Simulation summary

r2SCAN+rVV10 predicts that the reaction N2H4(g) → N2H3* + H* (dissociative adsorption; N2H3 goes to the Al atom and H to the N atom) at two top atoms that face each other across a trough (bare Al and bare N) on clean AlN(10-10) (1.23 nm² cell) (remark: charges from the smooth valence density) has a total Bader charge of the atoms that came from the gas (at the transition state) of -0.17 e and a total Bader charge of the atoms that came from the gas (with the products adsorbed) of -0.35 e.